Simulation summary

r2SCAN, for its lowest face gives alpha-gadolinium(III) sulfide a surface energy of 0.49 J/m² and an ionisation energy (IE) for this crystal face of 6.37 eV.
r2SCAN, for its lowest face gives Ta7AlC8 in Fm-3m a surface energy of 1.64 J/m² and a Φ of 3.62 eV.
r2SCAN, for its lowest face gives Ti₄GaC₃Sb in R3m, no. 160 a surface energy of 0.49 J/m² and a Φ of 4.55 eV.
r2SCAN, for its lowest face gives Y₇InN₇ in P4/mmm, no. 123 a surface energy of 0.37 J/m² and a Φ of 3.44 eV.
PBEsol, for its lowest face gives Hf₄AgB₆Bi in P3m1, no. 156 a surface energy of 0.35 J/m² and a Φ of 3.72 eV.
r2SCAN, for its lowest face gives Gd₁₇Bi₇O₃₆ in P3m1, no. 156 a surface energy of 0.65 J/m².
r2SCAN, for its lowest face predicts that Ti₆Fe₅In₂ in Cmmm, no. 65 has a surface energy of 0.74 J/m² and a Φ of 4.19 eV.
r2SCAN, for its lowest face gives Cm₃NbO₇ in C222₁, no. 20 a surface energy of 0.89 J/m² and an ionisation energy (IE) for this crystal face of 5.09 eV.